[r2SCAN] nitrogen substituting for oxygen in amorphous In2O3, for EF at the conduction band minimum and ½N2 and ½O2 reservoirs, at the oxygen site formerly bound to indium at 2.09, 2.10 and 2.17 Å (remark: a learned potential made the glass; not checked against measurements, and a related check on crystals missed; one site in one model; in a larger cell the conduction band may take its electrons): defect formation energy, q = -1 = 4.89 eV
[r2SCAN] amorphous InGaZnO4, O atom (bonded to 2 In and 1 Ga; 2.49 Å from the defect) at interstitial H (charge -1; as H on metal; nearest metals Zn at 1.7 Å, Zn at 1.7 Å, Ga at 2.2 Å, In at 2.8 Å and In at 3.0 Å) (remark: not checked against measurements; a learned potential made the glass; usually not the lowest form at this charge; without the cell's charged background, about 0.2 eV higher per unit of positive charge; with the core hole its sign may differ): initial-state contribution to the O 1s binding energy shift from the average over O atoms in the defect-free film = -0.79 eV, ΔEB(O 1s, initial state) with respect to the same site in the defect-free cell = -0.23 eV
[PBEsol with a finer k-mesh on r2SCAN+rVV10 geometries] ferroelectric Pca2_1 ZrO2(001) film sandwiched between W-terminated WN(0001) electrodes under short-circuit conditions, 8 cation monolayers, single-domain state, abrupt contacts to NiAs-type WN strained onto the film, P defined relative to centrosymmetric cubic fluorite (remark: the same calculation in HSE06 missed its lab check; the electrode is strained by up to 6.8%): φBn at the interface where P points from the electrode into the film = 1.69 eV, electron barrier Φe at the interface with positive bound polarization charge = 1.65 eV, hole Schottky barrier height with polarization pointing away from the interface = 2.18 eV, hole SBH at the interface on the head side of the polarization vector = 2.22 eV
[PBEsol] an O vacancy in a stack of amorphous HfO2 between TiN(001) electrodes with 5.2 more O per nm², 2.1 Å from the electrode's outer plane at interface 2, at a site bonded to 2 Hf + 1 Ti, 8.6×10¹³ per cm² (remark: one site in one model; includes another atom's leaving its site): Bader electron transfer from the defect to the electrode = 0.74